DFT results

Within r2SCAN+rVV10, a single gallium adatom on a bare GaAs(110) surface is found to have a d(ad–Ga), shortest, most stable site of 2.70 Å, an elevation above the unadsorbed surface's outermost atom at the energetically lowest site of 1.15 Å, a net Bader charge at the lowest-energy adsorption site of 0.35 e and a Hirshfeld spin moment (absolute value) of the adsorbed atom at its global-minimum adsorption site of 0.36 μB.